Simulation summary

Pd$_{3}$Ru in Pm$\bar{3}$m, no. 221
functional: DFT (LDA)
elastic stiffness c44: 141.8 GPa
ν (Hill average): 0.324
polycrystalline longitudinal sound velocity: 5.631 km/s
polycrystalline transverse sound velocity: 2.876 km/s
elastic-constant Debye temperature T$_{D}$: 399.1 K

LiTaPtZn in F-43m
functional: DFT-PBEsol
volume per atom: 14.2 Å³/atom